| Compound | Symmetry | Case | Theory | Remark | Result | experiment |
|---|---|---|---|---|---|---|
| cubic perovskite barium iridate | - | - | r2SCAN | doubtful | largest atomic spin magnetic moment 0.790 Bohr magnetons | - |
| BrClTi | F-43m | - | PBE | - | largest atomic spin magnetic moment 1.636 Bohr magnetons; relative energy vs. P4/nmm ordering -4.489 meV/atom | - |
| copper cobalt tin sulfide (Cu2CoSnS4) | Fmm2 | +3% [001] uniaxial strain, lateral dimensions fixed | PBEsol | - | largest atomic spin magnetic moment 1.876 Bohr magnetons; E_strain 4.538 meV/atom; uniaxial stress σ (positive in tension) 2.952 GPa | - |
| CoMgO2 | Pmn2_1 | - | PBEsol+U | not the ground state | largest atomic spin magnetic moment 2.665 Bohr magnetons | - |
| Sr2Fe2O5 | Cc | - | PBE+U | - | largest atomic spin magnetic moment 4.210 Bohr magnetons | Sr2Fe2O5 (Pnma): ordered moment = 4.5 μB (for Fe, 77 K) |
| Ca2MnP2O9 | C2/c | - | r2SCAN | - | largest atomic spin magnetic moment 2.850 Bohr magnetons | - |
| AuCrO2 | C2/m | - | HSEsol | - | largest atomic spin magnetic moment 2.843 Bohr magnetons | - |
| Sr2Ni2Zn5F18 | P-1 | - | PBE+U | - | largest atomic spin magnetic moment 1.840 Bohr magnetons | - |
| Mn2Mo2Ni4P3 | Pmmn | - | PBE | - | largest atomic spin magnetic moment 2.450 Bohr magnetons | - |
| O3PbV | P4mm | - | r2SCAN | - | largest atomic spin magnetic moment 0.976 Bohr magnetons | - |
| InCoVF6 | P42nm | - | PBE+U | - | largest atomic spin magnetic moment 2.780 Bohr magnetons | - |
| NiO6Os2 | R-3m | - | r2SCAN | - | largest atomic spin magnetic moment 1.530 Bohr magnetons | - |
| CdHgO8V4 | F-43m | - | LDA | not the ground state | largest atomic spin magnetic moment 1.666 Bohr magnetons | - |
| CrH3K | Pm-3m | - | r2SCAN | - | largest atomic spin magnetic moment 3.812 Bohr magnetons | - |
| Co2MoO10Sr5 | I4/mmm | - | r2SCAN | - | largest atomic spin magnetic moment 2.570 Bohr magnetons | - |
| I3O9V | P6_3 | - | r2SCAN | - | largest atomic spin magnetic moment 1.810 Bohr magnetons | - |